Simulation summary

| Crystal | Space group | System | Theory | Remark | Result |
|---|---|---|---|---|---|
| the reaction CH3C(C)CHCCH3* + O* → CH3C(C)CHCCH2* + OH* on Ru(0001) | - | - | optB88-vdW//rev-vdW-DF2 | the same calculation in rev-vdW-DF2 missed its lab check | barrier height from the separately adsorbed reactants 1.45 eV |
| bare C54-TiSi2(001) | - | surface Ti atom (bonded to 8 Si, and to N of the adsorbate; 0.1 Å above the adsorbate-free surface's top heavy atom; one of 2 alike) beside intact adsorbed Hf(NMe2)4, coverage 0.64 per nm² | RPBE ΔSCF on r2SCAN+rVV10 geometries | its lab check passed, but had no case like this; the thin slab distorts; the surface is metastable, as it has a lower form | ΔEB(Ti 2p3/2) relative to the substrate line 0.77 eV |
| Si28B6P4O75 glass (a borophosphosilicate with Si, B and P in the atomic proportions 14:3:2) | - | one Cl2 molecule | transition-state theory on PBE0-D3(BJ) on r2SCAN+rVV10 geometries | not checked against measurements; the glass is a bond-switching model; may hold only below about 10^5 Pa; uncertain by an order of magnitude or more; a real film may be far more permeable; in some cells a lower path may be missing | log10 P (P in mol m⁻¹ s⁻¹ Pa⁻¹, dilute gas, 25 °C, median of 5 cells) -42.7 |
| c-BN | - | As_i center, charge -1, no free-carrier scattering | PBEsol (partly with r2SCAN force constants) + T-matrix and Boltzmann transport | the same calculation in r2SCAN missed its lab check on dopants that give free carriers; the defect's scattering is probably a little low; rough, as it's largely extrapolated to long waves; from a small supercell, whose images affect the defect strongly | phononic thermal conductivity at room temperature with 1 × 10²¹ defects per cubic centimetre 75.8 W/(m K) |
| α-cristobalite SiO2(101) surface with 4.9 single silanol groups/nm² | - | reaction O-InMe2* + H → O-InMe(CH2)* + H2 (hydrogen abstraction by a radical; following O-H* + InMe3 → O-InMe2* + CH4; the grafted In is bonded to one O and one OH of the surface), 1.63 nm² cell | r2SCAN+rVV10 | not checked against measurements; no other adsorption site was searched | reactant adsorption energy (negative if bound) -0.02 eV |
| Si4O5N2/Si(001) | - | N atom (bonded to 1 H at 1.03 Å and 3 Si at 1.78 to 1.84 Å; bonded to the added H; 4.0 Å into the amorphous Si4O5N2 from the interface) at interstitial H (charge +1; 4.9 Å into the amorphous Si4O5N2 from the interface) in a stack | HSE | one small model of the interface | IAO atomic charge of nitrogen in the electronic ground state -0.99 e |
| La2H5 | I41/amd | r2SCAN structure | r2SCAN with spin–orbit coupling + Boltzmann transport with a constant mean free path | the same calculation in r2SCAN missed its lab check; the mean Hall coefficient's sign depends on the scattering that is assumed | ordinary Hall coefficient R0 at 295 K in a weak field parallel to a (negative for electron-like carriers) -5.84 ×10⁻¹⁰ m³/C; ordinary Hall coefficient R0 in the low-field limit (T = 295 K, H ∥ c, negative for electrons) 8.86 ×10⁻¹⁰ m³/C; orientationally averaged weak-field ordinary Hall coefficient at 295 K -0.939 ×10⁻¹⁰ m³/C |
| attack by the O atom of aqueous NH2OH on SiO2 (modeled by the Si(OSiH3)F2-OSiH3 cluster) with rupture of the Si–O bond | - | 3 further explicit waters, etchant at 1 mol/L, associative path | ωB97M-V/SMD//B3LYP-D4 | this method missed its lab check | Δ‡G at 25 °C (greatest increase from the reactants or any preceding local minimum, counting those off the path) 50.8 kJ/mol; log10 of the Eyring rate constant per bond (s⁻¹) at 25 °C and 1 M etchant 3.9; dilute-limit log k at 25 °C (k = second-order Eyring rate constant per bond in M⁻¹ s⁻¹) 4.1 |
| Si-terminated bare CoSi2(111) surface (outermost trilayer Si-Co-Si) | - | C atom (bonded to O and Co, and to Co of the surface) of intact adsorbed CoCp(CO)2, coverage 0.91 per nm² | RPBE ΔSCF on r2SCAN+rVV10 geometries | its lab check passed, but had no case like this; partly dissociated, with a bond stretched by over 18% | C 1s XPS peak position on a Fermi-referenced binding-energy scale calibrated with one measured line 285.66 eV |
| wurtzite AlN with B on 8.33% of the cation sites and Y on 8.33% of the cation sites | - | stress-free, one quasi-random Al40B4Y4N48 cell | r2SCAN+rVV10 | - | mean Born effective charge of N, ⊥ c -2.61 e; mean Z*zz of N (z ∥ c) -2.75 e |
| OH-terminated amorphous InGaZnO4 (6.9 OH nm⁻²) | - | reaction BuSH → SBu* + H* (by S-H scission; BuSH = butanethiol), 1.16 nm² cell | r2SCAN+rVV10 | not checked against measurements; one patch of a glass that a learned potential made; the slab has a lower form | reaction energy before product desorption, relative to the separated reactants -1.76 eV |
| monoclinic HfO2 | P21/c | Mg_Hf–H_i complex, charge -1, C1 symmetry, local vibrational mode: the highest of 3, mainly a stretch of O-H | r²SCAN | rough, as the stretch pulls hard on its neighbours | H→D isotope shift of the defect's harmonic vibrational frequency -859.0 1/cm; H/D wavenumber ratio in the harmonic approximation on deuteration of the defect 1.371; ¹⁶O → ¹⁸O isotope shift of the harmonic frequency for an O atom 0.99 Å from the defect H atom -10.8 1/cm |
| S substituting for Ni at the coincidence interface of Pnma NiSi(010) with two sheets of graphene | - | substituting on the most open Ni site, one solute atom per 1.13 nm², matched at 4:21 surface cells, rotated by 12.6°, graphene strained by 2.4% and 1% | r2SCAN+rVV10 | not checked against measurements; an idealized interface, with no sites tried inside the graphene; the solute relaxes over 1 Å off that site | E_seg relative to a substitutional site in bulk NiSi (negative if bound) -3.62 eV |
| gaseous V2F6O2, the dimer of VOF3 | - | from the crystal with space group P21/c, 4 formula units per primitive cell | rev-vdW-DF2 | - | dipole moment μ 0.00 D; lowest normal-mode frequency (harmonic) 41 1/cm |
| As + W system (two neutral atoms in free space) | - | lowest electronic state found, relative to the separate atoms | scalar-relativistic r2SCAN | not checked against measurements | E_int at R = 0.8 Å 487.6 eV; E_int at R = 0.9 Å 298.1 eV |
| single Co adatom on fcc Co(100) | - | - | RPBE | the same calculation in r2SCAN+rVV10 missed its lab check on barriers | lowest hopping diffusion barrier 0.682 eV; activation barrier for atomic exchange between the adatom and the surface layer 0.974 eV |
| CNH* dissociation into NH* and C* on the Si-terminated IrSi(011) surface (lattice parameters b < a < c) | - | - | harmonic transition-state theory on r2SCAN+rVV10//rev-vdW-DF2 | the same calculation in rev-vdW-DF2 missed its lab check on barriers | log10 of the rate constant of the forward reaction in s⁻¹ at 200 °C -11.0; log10 of the rate constant of the forward reaction in s⁻¹ at 300 °C -6.8; log10 of the rate constant of the forward reaction in s⁻¹ at 400 °C -3.8; log10 of the reverse rate constant in s⁻¹ at 300 °C, per site at unit coverages 5.7 |
| tetragonal (P42/nmc) HfO2 with Sc on 6.25% of the cation sites and compensating vacancies on 1.56% of the O sites | - | clamped to the polar phase's (001) plane at -2% biaxial strain, in its own lowest orientation, one quasi-random Hf30Sc2O63 cell | r2SCAN+rVV10 | - | density ρ 10.460 g/cm3; effective polar phonon frequency 209 1/cm |
| Ir | Fm-3m | in uniaxial strain normal to (100), lateral lattice held | r²SCAN | - | volume strain εV in tension at ε = 1.2% 1.2 %; volume strain εV in tension at ε = 3% 3.0 %; volume strain εV in tension at ε = 6% 6.0 %; volume strain εV in tension at ε = 9% 9.0 % |
| bulk MgF2 | P42/mnm | etch reaction MgF2(s) + Hhfac(g) → MgF(hfac)(g) + HF(g) | r2SCAN+rVV10 | - | ΔE_rxn per atom removed (overall reaction) 3.46 eV |
| beta-Ga2O3 | C2/m | interstitial N, net spin 1 μB at charge +2 and 2 μB at charge +1, in a metastable form at charge +2 | HSE | - | ΔQ (+2/+1) 5.48 amu^½ Å; maximum atomic displacement between charge states +2 and +1 0.56 Å |
| dissociative electron capture by gaseous NbFCl2 to give NbFCl + Cl⁻ | - | - | B2GP-PLYP-D3(BJ)//ωB97X-D3(BJ) | not checked against measurements | thermochemical threshold Eth(0 K) 0.90 eV |
| gaseous HfCpF3 | - | name: (cyclopentadienyl)trifluorohafnium | ωB97M-V//ωB97X-D3(BJ) | not checked against measurements; the ion is at best metastable; a dipole-bound anion wouldn't show in this basis | adiabatic EA -0.15 eV |
| the gas-phase dissociative electron attachment e⁻ + Htriaz → CH3CHNNNHCH(CH3)2 + CH3⁻ | - | parent molecule: 1,3-diisopropyltriazene | ωB97M-V//ωB97X-D3(BJ) | not checked against measurements | thermochemical threshold Eth(0 K) 2.91 eV |